Computed values

r2SCAN+rVV10 predicts that GaIn3S4 (R3m, no. 160) has a maximum M_2 (longitudinal acoustic mode) of 712.57 10⁻¹⁵ s³/kg, a Brillouin figure (n⁷p²/ρv)_max of 1562 10⁻⁹ m² s/kg, a pressure coefficient of the mean refractive index of 58.00 10⁻³ per GPa and a max. stress optical coefficient (SOC) of 92.48 per TPa.
r2SCAN+rVV10 gives ZrHfCl8 (C2, no. 5) a maximum M_2 (longitudinal acoustic mode) of 64.63 10⁻¹⁵ s³/kg, a Brillouin figure (n⁷p²/ρv)_max of 694 10⁻⁹ m² s/kg, a pressure coefficient of the mean refractive index of 40.23 10⁻³ per GPa and a max. stress optical coefficient (SOC) of 11.11 per TPa.
r2SCAN+rVV10 gives KCsI2 (P4/mmm, no. 123) a maximum M_2 (longitudinal acoustic mode) of 26.46 10⁻¹⁵ s³/kg, a Brillouin figure (n⁷p²/ρv)_max of 257.5 10⁻⁹ m² s/kg, a pressure coefficient of the mean refractive index of 36.86 10⁻³ per GPa and a max. stress optical coefficient (SOC) of 8.60 per TPa.
r2SCAN+rVV10 predicts that Cs3Rb5S4H4I4 (R3m, no. 160) has a maximum M_2 (longitudinal acoustic mode) of 56.30 10⁻¹⁵ s³/kg, a Brillouin figure (n⁷p²/ρv)_max of 323.2 10⁻⁹ m² s/kg and a pressure coefficient of the mean refractive index of 44.95 10⁻³ per GPa.
r2SCAN+rVV10 predicts that In2Ag2SeS3 (C2, no. 5) has a maximum M_2 (longitudinal acoustic mode) of 21.90 10⁻¹⁵ s³/kg, a Brillouin figure (n⁷p²/ρv)_max of 401 10⁻⁹ m² s/kg, a pressure coefficient of the mean refractive index of -0.53 10⁻³ per GPa and a max. stress optical coefficient (SOC) of 63.24 per TPa.
r2SCAN+rVV10 gives BaLa2WO7 (P21/c) a maximum M_2 (longitudinal acoustic mode) of 3.83 10⁻¹⁵ s³/kg, a Brillouin figure (n⁷p²/ρv)_max of 126 10⁻⁹ m² s/kg, a pressure coefficient of the mean refractive index of 5.35 10⁻³ per GPa and a max. stress optical coefficient (SOC) of 3.76 per TPa.
r2SCAN+rVV10 predicts that Hg(IO3)2 (P21) has a maximum M_2 (longitudinal acoustic mode) of 43.60 10⁻¹⁵ s³/kg, a Brillouin figure (n⁷p²/ρv)_max of 982 10⁻⁹ m² s/kg, a pressure coefficient of the mean refractive index of 23.84 10⁻³ per GPa and a max. stress optical coefficient (SOC) of 36.71 per TPa.
r2SCAN predicts that chalcopyrite cadmium silicon arsenide has a maximum M_2 (longitudinal acoustic mode) of 88.74 10⁻¹⁵ s³/kg, a Brillouin figure (n⁷p²/ρv)_max of 585.8 10⁻⁹ m² s/kg, a pressure coefficient of the mean refractive index of -20.78 10⁻³ per GPa and a max. stress optical coefficient (SOC) of 49.25 per TPa.
r2SCAN+rVV10 predicts that Al2CuNaTe4 (C2, no. 5) has a maximum M_2 (longitudinal acoustic mode) of 15.93 10⁻¹⁵ s³/kg, a Brillouin figure (n⁷p²/ρv)_max of 483.1 10⁻⁹ m² s/kg, a pressure coefficient of the mean refractive index of 6.74 10⁻³ per GPa and a max. stress optical coefficient (SOC) of 64.9 per TPa.
r2SCAN+rVV10 gives ErBa2Cl7 (P2_1/c, no. 14) a maximum M_2 (longitudinal acoustic mode) of 10.55 10⁻¹⁵ s³/kg, a Brillouin figure (n⁷p²/ρv)_max of 215.7 10⁻⁹ m² s/kg, a pressure coefficient of the mean refractive index of 16.11 10⁻³ per GPa and a max. stress optical coefficient (SOC) of 3.30 per TPa.
r2SCAN+rVV10 gives Rb2BrCl5 (Pmc21) a maximum M_2 (longitudinal acoustic mode) of 108.26 10⁻¹⁵ s³/kg, a Brillouin figure (n⁷p²/ρv)_max of 1626.3 10⁻⁹ m² s/kg, a pressure coefficient of the mean refractive index of 48.47 10⁻³ per GPa and a max. stress optical coefficient (SOC) of 98.5 per TPa.
r2SCAN+rVV10 predicts that HfBa2S4 (I4/mmm, no. 139) has a maximum M_2 (longitudinal acoustic mode) of 23.83 10⁻¹⁵ s³/kg, a Brillouin figure (n⁷p²/ρv)_max of 786.9 10⁻⁹ m² s/kg, a pressure coefficient of the mean refractive index of 14.58 10⁻³ per GPa and a max. stress optical coefficient (SOC) of 15 per TPa.
r2SCAN+rVV10 predicts that In4AsP3 (P-43m, no. 215) has a maximum M_2 (longitudinal acoustic mode) of 64.54 10⁻¹⁵ s³/kg, a Brillouin figure (n⁷p²/ρv)_max of 1642.8 10⁻⁹ m² s/kg, a pressure coefficient of the mean refractive index of -27.89 10⁻³ per GPa and a max. stress optical coefficient (SOC) of 22.7 per TPa.
r2SCAN+rVV10 gives Cd7MgTe8 (F-43m, no. 216) a maximum M_2 (longitudinal acoustic mode) of 16.60 10⁻¹⁵ s³/kg, a Brillouin figure (n⁷p²/ρv)_max of 12.9 10⁻⁹ m² s/kg, a pressure coefficient of the mean refractive index of -6.24 10⁻³ per GPa and a max. stress optical coefficient (SOC) of 50.3 per TPa.
r2SCAN+rVV10 gives CsLaIn4I8 (P1) a maximum M_2 (longitudinal acoustic mode) of 739.10 10⁻¹⁵ s³/kg, a Brillouin figure (n⁷p²/ρv)_max of 3716 10⁻⁹ m² s/kg, a pressure coefficient of the mean refractive index of 132.36 10⁻³ per GPa and a max. stress optical coefficient (SOC) of 159.81 per TPa.
r2SCAN+rVV10 gives In4SeS3 (Pm, no. 6) a maximum M_2 (longitudinal acoustic mode) of 501.20 10⁻¹⁵ s³/kg, a Brillouin figure (n⁷p²/ρv)_max of 6140.6 10⁻⁹ m² s/kg, a pressure coefficient of the mean refractive index of 97.60 10⁻³ per GPa and a max. stress optical coefficient (SOC) of 52.48 per TPa.
r2SCAN+rVV10 predicts that BiNa3Se3 (Pnma, no. 62) has a maximum M_2 (longitudinal acoustic mode) of 737.93 10⁻¹⁵ s³/kg, a Brillouin figure (n⁷p²/ρv)_max of 1329 10⁻⁹ m² s/kg, a pressure coefficient of the mean refractive index of 74.28 10⁻³ per GPa and a max. stress optical coefficient (SOC) of 97.62 per TPa.
r2SCAN+rVV10 gives chalcopyrite magnesium germanium phosphide a maximum M_2 (longitudinal acoustic mode) of 15.33 10⁻¹⁵ s³/kg, a Brillouin figure (n⁷p²/ρv)_max of 70.2 10⁻⁹ m² s/kg, a pressure coefficient of the mean refractive index of -7.01 10⁻³ per GPa and a max. stress optical coefficient (SOC) of 32.7 per TPa.
r2SCAN+rVV10 gives BiRbO2 (Pbcm, no. 57) a maximum M_2 (longitudinal acoustic mode) of 103.50 10⁻¹⁵ s³/kg, a Brillouin figure (n⁷p²/ρv)_max of 690.1 10⁻⁹ m² s/kg, a pressure coefficient of the mean refractive index of 45.43 10⁻³ per GPa and a max. stress optical coefficient (SOC) of 21.4 per TPa.